{"compound": "baddeleyite-type hafnium oxide", "system": "H interstitial next to Ti substituting for Hf, spin magnetic moments of 1 and 0 μB in charge states 0 and -1, respectively, metastable in charge state 0", "method": "DFT (r2SCAN)", "remark": "one charge is never the lowest (negative U); such energies were too low in their lab check", "vertical photoionization energy (electron release from charge -1) [eV]": 4.02}